Calculated properties

| Crystal | Symmetry | Functional | Atomic volume [Å3/atom] |
|---|---|---|---|
| Y3Ru2Hg | P4/mmm | DFT-r2SCAN | 21.5 |
| CrAcO₄Cl | C2/m | DFT-r2SCAN | 19.5 |